According to BSE on r2SCAN, NHF6 (#156) has a N K-edge XLD of 1.937 Mb and an E_CBM − E_peak for the first N K-edge XANES peak (BSE) of 7.9 eV.

At the HSE06 hybrid DFT level, VNb3B4O16 (#115) shows a calculated VBM–CBM gap of 2.48 eV.

According to r2SCAN+rVV10, cesium lithium lead chloride (CsLi2PbCl5) (#123) (remark: without LO-TO splitting) has a highest Γ-point phonon frequency of 373 cm^-1.

According to r2SCAN+rVV10, calcium europium tin chloride (CaEuSnCl6) (#174) has a formation energy of -2.25 eV per atom.

According to r2SCAN meta-GGA, lead gallium niobium oxide (Pb2GaNbO6) (#38) (spin-paired calculation) has an atomic volume of 12.9 A^3/atom.

At the PBEsol, for the best-conducting or the mean polarisation level, Fe2YSiC (#63) (wavelength: 633, thickness: 10) shows a lowest plasmon energy (best-conducting or mean polarization) of 18.18 eV.

At the HSE06 with spin-orbit coupling level, BiSbF6 (#31) shows a fraction of the CBM spin texture along a single axis (HSE06) of 100 %, a HSE06 spin splitting at the conduction band minimum of 207 meV, an E_g (HSE06+SOC) of 4.64 eV, a HSE06 spin splitting at the valence band maximum of 0.000 meV, a HSE06 conduction-band-edge Rashba constant of 0.78 eV Å and a coefficient of the k-linear term in the valence-band-edge spin splitting calculated with HSE06 of 0.02 eV Å.

At the DD-RSH-CAM with spin-orbit coupling level, chalcopyrite CaGeN2 shows a calculated VBM–CBM gap of 4.51 eV.